Formula	Space group	System	Functional	Result	measured
platinum iodide PtI₂	I4/mmm	-	r2SCAN meta-GGA	density ρ 7.05 g/cc; decomposition energy (negative if stable) 31 meV atom⁻¹; E_coh per atom 2.91 eV/atom; DOS(E_F) 0.08 per eV per atom	PtI2 (P21/c): density 7.65 g/cm³; PtI2 (phase not stated): cohesive energy 2.87 eV per atom (heats of formation)
MgHg2Cd2Se5	I-4m2	-	r²SCAN+rVV10	density ρ 6.17 g/cc; decomposition energy (negative if stable) 19 meV atom⁻¹; E_coh per atom 2.61 eV/atom	-
K₂CdSiTe₂Se₂	Fmm2	-	HSE06 hybrid DFT	volume 31.3 Å³/atom	-
ScCo₄In intermetallic	F-43m	-	revTPSS	maximum local magnetic moment 1.27 μB; volume magnetization μ_0M 0.67 T; abs(P(E_F)) 58 %; energetic preference for ferromagnetism over the lowest-lying alternative ordering 28 meV per magnetic atom	-
silver hafnium sulfide Ag₄Hf₃S₈	P4₃32	-	HSE06 hybrid DFT	calculated E_g (direct) 2.29 eV	-
VReN₄H₄	Pmma	-	r²SCAN+rVV10	formation energy from the elements -0.56 eV/atom	-
Cd(IO₃)₂	P2₁/c	-	r²SCAN+rVV10	formation energy from the elements -0.63 eV/atom	-
NaAu intermetallic	Fm-3m	-	HSE06 hybrid DFT	static k value 11.3	-
OsIr₃Al₄ intermetallic	Im-3m	(110) surface plane	DFT (PBEsol)	surface energy 2.56 J/m^2	-
cobalt iron gold oxide CoFeAu₂O₄	P2/m	-	r²SCAN+U	formation energy from the elements -0.96 eV/atom	-
NiIr₃ intermetallic	Pm-3m	(211) surface plane	r2SCAN meta-GGA	WF 5.15 eV	-
Ba₄Pt₃Si₁₆P₄	R3c	spin polarization neglected	r²SCAN+rVV10	formation energy from the elements -0.50 eV/atom	-
cesium copper sulfide CsCuS₂	Cmcm	-	r2SCAN meta-GGA	decomposition energy (negative if stable) 51 meV atom⁻¹	-
ThNiSn	F-43m	temperature: 300	r2SCAN meta-GGA	largest eigenvalue of κ_lat (r2SCAN, phonon BTE, T = 300 K) 6.58 W m⁻¹ K⁻¹; r2SCAN-BTE orientationally averaged lattice thermal conductivity at 300 K in the isotopically pure limit 6.68 W m⁻¹ K⁻¹; proportion of heat-carrying phonon scattering due to four-phonon interactions in an r2SCAN BTE calculation at 300 K 7.4 %; MFP below which phonons contribute 50% of κ_lat at 300 K (r²SCAN, BTE) 28.9 nm; κ_L along a at 300 K (BTE, r2SCAN) 6.58 W m⁻¹ K⁻¹; component of the lattice thermal conductivity tensor along b at 300 K (DFT-r2SCAN, BTE) 6.58 W m⁻¹ K⁻¹	-
Li₂CaAg₄ intermetallic	I4/mmm	-	r2SCAN meta-GGA	ρ(300 K) 8.1 μΩ cm	-
CdIn intermetallic	P4/mmm	(101) surface plane	r²SCAN+rVV10	WF 3.98 eV	-
cobalt titanium oxide Co₃TiO₈	Immm	-	r2SCAN meta-GGA	formation energy from the elements -1.60 eV/atom	-
cesium silver niobium telluride Cs₂AgNbTe₄	P-1	-	r²SCAN+rVV10, quasi-harmonic to first order	r2SCAN-calculated average linear thermal expansivity at T = 300 K 25.3 ×10⁻⁶ K⁻¹; r2SCAN Grüneisen parameter γ at 300 K 1.22; r2SCAN thermal pressure coefficient at 300 K 1.25 MPa/K	-
lead zinc telluride PbZnTe₂	R3m	-	HSE06 hybrid DFT	net magnetization 0.00 μB per atom	-
CdI	R3m	-	DD-RSH-CAM with spin-orbit coupling	calculated smallest vertical gap relative to the band gap E_g, both from DD-RSH-CAM 0.00 eV	-
potassium silver zinc telluride KAgZnTe₂	Pnma	-	HSE06 hybrid DFT	calculated band gap 1.42 eV	-
Y2Au6Cd	Fmmm	-	G₀W₀@r²SCAN	G0W0 electron lifetime at 2 eV 11.9 fs; electron IMFP at 2 eV (G0W0) 5.7 nm; electron IMFP at 5 eV (G0W0) 1.0 nm; τ_h at 2 eV (G₀W₀) 8.9 fs; hole λ_inel (2 eV, G₀W₀) 5.1 nm	-
ScHf3N	Pmn21	-	r²SCAN, from the optical spectrum	Drude plasma frequency 1.93 eV	-
(As2)(S6)2(As4O6)2	R-3m	(01-15) surface	r²SCAN+rVV10	IP 6.17 eV	-
barium magnesium platinum oxide BaMgPt₂O₆	Pnma	-	HSE06 hybrid DFT	calculated E_g (direct) 2.50 eV	-
titanium ruthenium oxide TiRu₂O₆	P2₁2₁2	-	r2SCAN meta-GGA	net magnetization 0.00 μB per atom	-
Ag₂Ni₄Mn₃Fe(PO₄)₆	C2	-	r²SCAN+U	calculated E_g (direct) 2.85 eV	-
BaSb2F12	P-1	-	HSE06 hybrid DFT	calculated band gap 7.38 eV	-
Na5B6C6	P-31m	spin-orbit: if heavy	r²SCAN with the coupling to phonons	Sommerfeld constant from r2SCAN with any spin-orbit coupling correction included 14.97 mJ/(mol K²)	-
SrTiO3	R-3c	(02-21) surface	r2SCAN meta-GGA	surface energy 1.20 J/m^2	-
silver gold chromium sulfide Ag₂AuCrS₄	Pbam	-	r2SCAN meta-GGA	calculated E_g (direct) 0.99 eV	-
(001)-oriented LiMn₃Ge₂Te₆ surface	C2/m	-	r2SCAN meta-GGA	WF 4.26 eV	-